Simulation summary

## NiSi in Pnma, P trapped at a vacancy of Ni, P next to 5 Ni and 3 Si, one Si atom moved from its own site to a site of Ni
r2SCAN results
Bader charge of P: -0.62 e
Bader volume of P: 14.8 Å³

## splitting of chemisorbed SiH$_{3}$F into adsorbed SiH$_{3}$ and a fluorine adatom on Si-terminated NiSi$_{2}$(111)
rev-vdW-DF2 results
remark: this method missed its lab check
activation barrier from the adsorbed reactant: 0.91 eV
energy of the transition state relative to the gas-phase reactant: 0.66 eV

## Al(N(CH$_{3}$)$_{3}$) on the Al/Ni-terminated NiAl(110) surface
rev-vdW-DF2 results
remark: this method missed its lab check
formation energy (against Al(s), CH4(g), NH3(g) and H2(g)): 1.42 eV

## one added water molecule (whole or as two hydroxyls) in amorphous In-Zn oxide (In:Zn = 1:3)
HSE06 (relaxed in HSE06) results
remark: a learned potential made the glass; not checked against measurements, and a related check on crystals missed; the sites that gave a value needn't be typical
standard deviation over sites beside voids of the energy as two hydroxyls less that as the whole molecule: 0.23 eV

## Y$_{3}$Rh$_{2}$Si$_{3}$ in No. 63, r2SCAN-optimized geometry with lattice parameters a < b < c
HSE06 + Boltzmann transport with a constant mean free path results
remark: not checked against measurements
transverse orbital magnetoresistance Δρ/ρ (averaged over three axes, with field times mean free path at 100 T nm): 1.8 %
transverse orbital magnetoresistance Δρ/ρ (averaged over three axes, with field times mean free path at 1000 T nm): 60 %
longitudinal orbital magnetoresistance Δρ/ρ (averaged over three axes, with field times mean free path at 100 T nm): 0.68 %
longitudinal orbital magnetoresistance Δρ/ρ (averaged over three axes, with field times mean free path at 1000 T nm): 12 %

## the gas-phase dissociative ionization e⁻ + CuCl(SMe2) → CuCl + Me2S⁺ + 2 e⁻
r2SCAN-D4//ωB97X-D3(BJ) results
remark: not checked against measurements
thermochemical threshold energy at 0 K: 10.44 eV

## beta-Ga$_{2}$O$_{3}$ in No. 12, N interstitial, charge 0, spin 1/2, about C1 symmetry, nucleus: N with 1 O at 1.32 Å and 2 Ga at 1.89 to 1.94 Å, part of the defect and with the most spin
r2SCAN on HSE06 geometries results
quadrupole coupling eQVzz/h of ¹⁴N: -4.21 MHz
net spin on the atom (in its Voronoi cell): 0.664 electrons

## dissociative electron ionisation of an isolated VO$_{2}$Cl molecule into VO$_{2}$⁺, atomic chlorine and 2 outgoing electrons
ωB97M-V//ωB97X-D3(BJ) results
remark: not checked against measurements
thermochemical threshold energy at 0 K: 12.88 eV